Computed values

## Ge(111) terminated with one H per outermost Ge atom, etch step (*Ge)2GeI2 + I(g) → (*Ge)GeI3 + *Ge• (I• breaking the Ge-Ge back bond; once the site has reacted with 1 HI), periodic surface cell, 1.25 nm² in area
r²SCAN+rVV10 results
remark: its electronic state is in doubt
zero-point correction to the activation barrier (from the adsorbed state): -0.02 eV

## α-cristobalite SiO2(101) with 4.9 single silanols per nm², reaction O-H* + SiMe(OMe)3 + MeNH2 → O-SiMe(OMe)2* + MeOH + MeNH2 (first ligand exchange), 1.63 nm² cell
r²SCAN+rVV10 results
zero-point correction to the activation barrier (from the adsorbed state): 0.01 eV
zero-point correction to the transition-state energy (relative to the separated reactants): 0.05 eV
zero-point correction to the co-adsorption energy of both molecules before reaction: 0.04 eV
zero-point correction to the reaction energy (from the separated reactants to the separated products): 0.01 eV

## hydrogen-terminated Si(110) surface, reaction H* + H* → H2(g) (recombinative desorption) at two top atoms that face each other across a trough (Ge-H and Ge-H), slab model with a 1.25 nm² lateral cell
r²SCAN+rVV10 results
zero-point correction to the activation barrier: -0.09 eV
zero-point correction to the reaction energy (to the separated products): -0.14 eV

## β-Si₃N₄(101̄0) with 4.5 × 10¹⁴ NH₂/cm² and 4.5 × 10¹⁴ NH/cm², etch step (*N)3Si(NH2) + HCl(g) → (*N)2SiCl(NH2) + *NH (HCl breaking the Si-N back bond), simulation box with 1.32 nm² in-plane area
r²SCAN+rVV10 results
remark: a proton is already shared or passed in the adsorbed state; the saddle covers only a later part of the step
zero-point correction to the activation barrier (from the adsorbed state): -0.03 eV